Calculated properties

CdSiTe3 in C2/m, no spin by r2SCAN+rVV10 → cell volume per atom 33 Å³/atom
orthorhombic Th3Ba4O10 in Pbca by r2SCAN meta-GGA → magnetization M 0.0 μ_B/atom
TiAs2O7 in P21/c by r2SCAN meta-GGA → G 35 GPa, elastic modulus 80 GPa
ZnBe2S3 in Cc, (110) surface by r2SCAN meta-GGA → surface energy σ 0.6 J/m^2
tetragonal TiTl4O4 in I-4, (123) face by r2SCAN+rVV10 → surface energy σ 0.4 J/m^2
monoclinic Sr3NaSbO6 in C2, (10-1) face by r2SCAN meta-GGA (remark: perhaps lowered by a distortion) → surface energy σ 0.7 J/m^2
monoclinic AlGa2InO6 in C2/m by r2SCAN meta-GGA → magnetization M 0.0 μ_B/atom
trigonal Ti6Sc3N8 in P-31m by r2SCAN meta-GGA → G 167 GPa, elastic modulus 403 GPa